Within r2SCAN+rVV10, triclinic C₁₂H₁₂CdN₄O₅S (P1̄, No. 2) is found to have a principal EFG component V_zz at the Cd site of -5.12 ×10²¹ V/m², an asymmetry parameter of the electric field gradient at Cd of 0.59, a principal EFG component V_zz at the S site of 15.5 ×10²¹ V/m², an asymmetry parameter of the electric field gradient at S of 0.47, a magnitude of C_Q(S) of 26.0 MHz and a position of the highest-frequency peak in the sulfur NQR spectrum of 13.5 MHz.
Within r²SCAN, cubic Sc₂OsPt (Fm3̄m, No. 225) is found to have a plasma energy ħω_p of 3.53 eV, a v_F,rms of 6.21 ×10⁵ m/s and a ρλ of 26.4 ×10⁻¹⁶ Ω m².
Within r²SCAN, LaPd2PtSi (P4mm) is found to have a computed band gap of 0.0 eV.
Within r2SCAN+rVV10, hexagonal Y₆FeBi₂ (P6̄2m, No. 189) is found to have a closest Y–Fe contact distance of 2.88 angstrom and a closest Y–Bi contact distance of 3.26 angstrom.